Simulation summary

Formula, Space group, Functional, Result
monoclinic FeSc2Si2, C2/m, DFT (r2SCAN), density 4.08 g/cm³; energy above competing phases -6 meV/atom; states at Fermi level 0.39 per eV per atom
monoclinic La2O9SiTi2, C2/m, DFT (r2SCAN), density 5.18 g/cm³; energy above competing phases -6 meV/atom; cohesive energy 6.91 eV/atom
rhombohedral Ba3CaO4, R-3c, DFT (r2SCAN), density 5.36 g/cm³; energy above competing phases 252 meV/atom; cohesive energy 5.07 eV/atom
monoclinic BaO17Si5Y4, P2_1/m, DFT (r2SCAN), density 4.16 g/cm³; energy above competing phases 0 meV/atom; cohesive energy 6.81 eV/atom
stannite BeCu2S4Sn, -, DFT (r2SCAN), density 4.34 g/cm³; energy above competing phases 26 meV/atom; cohesive energy 3.94 eV/atom
tetragonal Ag2CaMg4, P4_2/mnm, DFT (r2SCAN), density 3.70 g/cm³; energy above competing phases 8 meV/atom; cohesive energy 2.28 eV/atom; states at Fermi level 0.39 per eV per atom
monoclinic LaMnO6SrTa, Pc, r2SCAN+U, density 6.99 g/cm³; energy above competing phases -23 meV/atom
hexagonal PtSi3Sr2, P6/mmm, DFT (r2SCAN), density 5.47 g/cm³; energy above competing phases -48 meV/atom; cohesive energy 4.70 eV/atom; states at Fermi level 0.41 per eV per atom